Computed values

Crystal, Space group, Theory, Colour CIELAB (L*), Colour CIELAB (a*), Colour CIELAB (b*), Colour CIELAB (C*)
hexagonal Ni6 Si4 Sr1, P-6m2, r²SCAN, 77, -3, 8, 9
YTiZn4, F-43m, r²SCAN, 75, -2, 6, 6
tetragonal In2 Ni9 V1, P4/mmm, r²SCAN, 86, -2, 4, 5
tetragonal Cu4 Pd1 Pt15, P4/mmm, r²SCAN, 89, 0.00, 4, 4
Y3Sc5S8, R-3m, r²SCAN, 86, -2, 40, 40
tetragonal B8 Ge2 Y5, P4/mbm, r²SCAN, 71, -1, 4, 4
monoclinic Ag2 Sn4 Sr3, C2/m, r²SCAN, 74, -5, -6, 8
YMgIr, P-62m, r²SCAN, 80, 1, 0.00, 1
orthorhombic Hf5 In6 Zr1, Cmmm, r²SCAN, 75, 1, 3, 3
orthorhombic Ga4 Mg4 Sr3, Immm, r²SCAN, 74, 11, -4, 12
hexagonal Am1 Mg3 P3, P63/mmc, r²SCAN, 54, 4, -8, 9
hexagonal Cu4 Hf3 Si2, P-62m, r²SCAN, 77, 0.00, -1, 1
orthorhombic B6 Nb2 Ta1 Ti2, Cmmm, r²SCAN, 75, 1, 3, 3
orthorhombic Mg3 Pt5, Cmmm, r²SCAN, 81, 1, -1, 2
cubic La1 Mg2 Y1, Fm-3m, r²SCAN, 79, -1, 3, 3
hexagonal H1 Sb1 Zr1, P-6m2, r²SCAN, 77, 0.00, 11, 11
Sr3Nb2O7, I4/mmm, r²SCAN, 31, 44, 14, 46
rhombohedral Ca1 Co1, R-3m, r2SCAN+rVV10, 74, -1, 1, 2
rhombohedral Ga1 In2 Zn1, R3m, r²SCAN, 93, -1, -2, 2
hafnium tin carbide MAX phase, P63/mmc, r²SCAN, 74, 1, -2, 2
trigonal Ag4 Cu1 Ga7, P-3m1, r²SCAN, 92, 0.00, 0.00, 0.00
orthorhombic Co1 Hf1 P1, Pnma, r²SCAN, 76, 3, 4, 5
orthorhombic Ni3 Rh1 Zn4, Pmmm, r²SCAN, 81, -2, 9, 10
hexagonal C2 Ga1 In1 V4, P-6m2, r²SCAN, 77, 2, 0.00, 2
ZrIrP, Pnma, r²SCAN, 78, 2, 4, 5
Y6ZnSe3S2, C2/m, r²SCAN, 67, 2, 12, 13
orthorhombic Hf4 In1 Zn3, Pmmm, r²SCAN, 76, 1, 1, 2
Sc8P3NS4, R-3m, r²SCAN, 56, -3, -8, 8
monoclinic Ag1 Al4 Ga1, P21/m, r²SCAN, 93, 1, 0.00, 1
Pd7Ge2Bi, I4/mmm, r²SCAN, 81, -1, 6, 6
tetragonal Al2 Au1 Pd2, P4/mbm, r²SCAN, 73, 5, -6, 8
tetragonal Au1 Pt6 Sn1, P4/mmm, r²SCAN, 84, -2, 5, 5